First-principles data

1. Ti2HgN [P63/mmc]: PBEsol shear modulus 89 GPa, elastic modulus (E) 226 GPa
2. Ag2MgSiSe3S(010) surface [Pc]: r2SCAN ionization potential (IP) 5.82 eV
3. YF3 [P-3c1]: r2SCAN+rVV10 K0 142 GPa
4. Pd4Cu3Sb(111) surface [P4/mmm]: r2SCAN+rVV10 surface formation energy 1.72 J m⁻²
5. Rh2InSi [P4/mmm]: r2SCAN+rVV10 heat of formation -0.68 eV atom⁻¹
6. zinc-blende gallium bismide [F-43m]: r2SCAN+rVV10 shear modulus 24 GPa, elastic modulus (E) 62 GPa
7. Bi7NbSi8O28 [P1]: r2SCAN (remark: the magnetic order is undecided) max. atomic moment 0.93 μB, μ_0M_s 0.04 T, ferromagnetic stabilization energy relative to the lowest competing magnetic order 0.0 meV per magnetic atom
8. AgS2 [Pa-3]: r2SCAN+rVV10 theoretical density 4.89 g/cc, signed distance to the hull of all other phases (positive above) -39 meV per atom, atomization energy per atom 3.20 eV atom⁻¹, density of states at the Fermi energy 0.44 per eV per atom
9. RbCuTe3 [P21/c]: r2SCAN K0 16 GPa
10. ZrIrSi [Pnma]: r2SCAN+rVV10 K0 220 GPa
11. MgW2O6(100) surface [Pmn21]: r2SCAN+U+rVV10 surface formation energy 1.31 J m⁻²
12. magnesium scandium selenide spinel(100) surface: r2SCAN+rVV10 (remark: may be polar) surface formation energy 0.84 J m⁻²
13. W4Mo [I4/m], face: (3 1 2): r2SCAN Wulff-shape surface energy Σγ_hkl A_hkl/ΣA_hkl 3.54 J m⁻², percentage area of the main crystallographic form in the equilibrium habit 37 %, Wulff shape flatness 1.02, crystal elongation from the Wulff construction 1, Wulff shape sphericity Ψ 0.95, ΔEf (5 nm particle) 0.440 eV atom⁻¹
14. In4Sb3P [Pmm2]: HSE06 calculated bandgap energy 0.27 eV
15. HfTi5N5 [C2/m], neutral N vacancy (V_N), at the N-rich extreme: r2SCAN defect formation enthalpy ΔHf 3.28 eV
16. Ba2CdGe2O7 [P-421m]: r2SCAN+rVV10 electron density-of-states effective mass 0.40 m_e, valence-band DOS effective mass 3.90 m_e, closest approach in energy of the next band to the lowest conduction band in the vicinity of the CBM 2.00 eV, minimum directional electron effective mass 0.38 m_e, largest principal value of the conduction-band effective mass tensor 0.45 m_e, energy of the lowest opposite-spin conduction state above the conduction band minimum 0.00 eV
17. Ca15SnGe16O48 [Cm]: r2SCANh total magnetic moment per atom 0.00 Bohr magnetons per atom
18. ZrOsGe(11-21) surface [P-62m]: r2SCAN r²SCAN adsorption energy E_ads of molecularly adsorbed H2O -1.01 eV
19. NaBaRhH6 [F-43m]: evGW0 from r2SCAN smallest direct gap from eigenvalue self-consistent GW0 5.27 eV
20. Rh2CuSb [Fm-3m]: r2SCAN+rVV10 theoretical density 11.18 g/cc, signed distance to the hull of all other phases (positive above) 22 meV per atom, atomization energy per atom 4.92 eV atom⁻¹, density of states at the Fermi energy 0.67 per eV per atom
21. inverse spinel FeGa2O4 [Imma]: HSE06 total magnetic moment per atom 0.00 Bohr magnetons per atom
22. NbHTe2 [P63/mmc]: r2SCAN+rVV10 theoretical density 6.91 g/cc, signed distance to the hull of all other phases (positive above) 6 meV per atom, atomization energy per atom 4.08 eV atom⁻¹
23. AgP15 [P-1]: r2SCAN+rVV10 V/N 20.3 A^3/atom
24. Pr3Si2(211) surface [P4/mbm]: r2SCAN surface formation energy 1.02 J m⁻²
25. CuRh2Se4 [Fd-3m]: r2SCAN+rVV10 total magnetic moment per atom 0.00 Bohr magnetons per atom
26. CoAl2 [Fd-3m]: r2SCAN, from the Fermi surface average plasma frequency 3.56 eV
27. Fe3Al2(10-11) surface [R-3m]: r2SCAN surface formation energy 1.97 J m⁻²
28. SrLaN2 [C2/m]: HSE06 calculated min. direct gap 0.11 eV, calculated E_gap with SO coupling 0.11 eV, theoretical density 5.40 g/cc, signed distance to the hull of all other phases (positive above) 49 meV per atom
29. Ta2Sn [I4/mmm]: r2SCAN K0 178 GPa
30. yttrium digermanate (Y2Ge2O7) [P21/m], (001) surface: r2SCAN surface formation energy 1.00 J m⁻²
31. Cu2HgO4 [P-1]: r2SCAN calculated min. direct gap 0.74 eV
32. Sc2TeO6 [P321]: r2SCAN shear modulus 73 GPa, elastic modulus (E) 191 GPa